Fe₂Nb₄O₁₃ (C2/m, No. 12); r2SCAN; ρ 4.58 g/cm^3; cohesion energy 6.36 eV per atom
Ca₃O₅Sr₂ (C2/m, No. 12); r2SCAN; ρ 4.12 g/cm^3; energy above the lowest-energy combination of other phases 29 meV atom⁻¹; cohesion energy 5.50 eV per atom
KLaMoO₆Ta (P1, No. 1); r2SCAN; ρ 7.05 g/cm^3; energy above the lowest-energy combination of other phases 68 meV atom⁻¹; cohesion energy 6.39 eV per atom
Co₇Ge (Cmcm, No. 63); r2SCAN; ρ 8.93 g/cm^3; cohesion energy 4.58 eV per atom; total DOS at the Fermi energy 0.751 per eV per atom
B₃F₅₁Fe₁₄ (R3, No. 146); r²SCAN+U; ρ 3.41 g/cm^3; energy above the lowest-energy combination of other phases 35 meV atom⁻¹
BiO₄Si₂ (R32, No. 155); r²SCAN+rVV10; ρ 4.23 g/cm^3; energy above the lowest-energy combination of other phases 81 meV atom⁻¹; cohesion energy 5.91 eV per atom
KNbO₆RhSr (Fddd, No. 70); PBEsol; ρ 5.66 g/cm^3; energy above the lowest-energy combination of other phases 54 meV atom⁻¹; total DOS at the Fermi energy 0.40 per eV per atom
Nb2SeS2 (P-1); r²SCAN+rVV10; ρ 5.62 g/cm^3; energy above the lowest-energy combination of other phases 145 meV atom⁻¹; cohesion energy 5.59 eV per atom; total DOS at the Fermi energy 0.17 per eV per atom